DFT results

CuZr (Cm), -1% biaxial strain in the (001) plane | DFT-PBEsol | density of states within about 0.2 eV of the Fermi level: 0.980 states/eV per atom
Cr$_3$V$_2$N$_5$ (R$\bar{3}$m), at 15 GPa | MS2 (remark: doubtful) | density of states within about 0.2 eV of the Fermi level: 0.248 states/eV per atom | spin polarisation near the Fermi level: -96.25 % | largest spin moment on one atom: 2.478 μB
LaSb$_2$As$_3$ (P$\bar{6}$m2), +1.5% biaxial strain in the (10-10) plane | DFT (r2SCAN) (remark: doubtful) | density of states within about 0.2 eV of the Fermi level: 0.287 states/eV per atom
WTiCSi (R3m) | PW91 | density of states within about 0.2 eV of the Fermi level: 0.719 states/eV per atom | mean Fermi velocity: 3.756 10⁵ m/s
MnMo (Pm-3m) | DFT-PBEsol | density of states within about 0.2 eV of the Fermi level: 1.407 states/eV per atom | mean Fermi velocity: 3.515 10⁵ m/s
TaN (P6$_3$/mmc), -0.5% biaxial strain in the (11-20) plane | DFT-PBE | density of states within about 0.2 eV of the Fermi level: 0.169 states/eV per atom | mean Fermi velocity: 4.198 10⁵ m/s | energy relative to the unstrained cell: 1.188 meV/atom | mean in-plane stress, positive in tension: -3.400 GPa
CrTiN2 (P4/mmm) | DFT (LDA) | density of states within about 0.2 eV of the Fermi level: 0.510 states/eV per atom | mean Fermi velocity: 4.127 10⁵ m/s | spin polarisation near the Fermi level: 19.04 % | largest spin moment on one atom: 2.005 μB
WMoGe2Si2 (Cmmm) | DFT-PBE | density of states within about 0.2 eV of the Fermi level: 0.163 states/eV per atom
GaAl$_3$NSb$_3$ (Cm) | DFT-PBEsol | density of states within about 0.2 eV of the Fermi level: 0.157 states/eV per atom
Ir$_3$Cd$_3$AlAs (Pmm2) | DFT-PBE | density of states within about 0.2 eV of the Fermi level: 0.522 states/eV per atom
CoFe (Pm$\bar{3}$m), +2% uniaxial strain along [111] | DFT-PBEsol | density of states within about 0.2 eV of the Fermi level: 0.751 states/eV per atom | spin polarisation near the Fermi level: -63.60 % | largest spin moment on one atom: 2.703 μB | energy relative to the unstrained cell: 4.321 meV/atom | uniaxial stress, positive in tension: 6.442 GPa; vs experiment: unstrained CoFe (Pm-3m): ordered moment = 2.8 μB (for Fe, ordered alloy, approximate, neutron diffraction and magnetization)
SrNi$_2$As$_2$ (I4/mmm), -2.4% biaxial strain in the (001) plane | DFT-PBE | density of states within about 0.2 eV of the Fermi level: 0.733 states/eV per atom | energy relative to the unstrained cell: 7.165 meV/atom | mean in-plane stress, positive in tension: -2.157 GPa